[MS2] ordered YRe2Si0.5Ge0.5C in #38 (remark: doubtful: it includes the strain energy of another functional's geometry): energy of mixing from YRe2SiC and YRe2GeC in the Cmcm structure = -0.428 meV/atom